Simulation summary

PBEsol (partly with r2SCAN force constants) + T-matrix and Boltzmann transport predicts that titanium at the carbon position in 3C-silicon carbide (space group F-43m, cubic) (q = +2, Ti relaxed into a vacancy–Ti_i-like complex, phonon–electron scattering omitted, n_def = 1 × 10^20 cm^-3) (remark: the same calculation in r2SCAN missed its lab check on dopants that give free carriers; the defect's scattering is probably a little low; from a small supercell, whose images affect the defect strongly) has an average phonon-defect relaxation rate 1/τ at 2 THz, force-constant change only of 0.53 ns⁻¹, an average phonon-defect relaxation rate 1/τ at 3 THz, force-constant change only of 3.4 ns⁻¹, an average phonon-defect relaxation rate 1/τ at 4 THz, force-constant change only of 17 ns⁻¹, an average phonon-defect relaxation rate 1/τ at 6 THz, force-constant change only of 250 ns⁻¹, an average phonon-defect relaxation rate 1/τ at 8 THz, force-constant change only of 210 ns⁻¹ and an average phonon-defect relaxation rate 1/τ at 12 THz, force-constant change only of 230 ns⁻¹.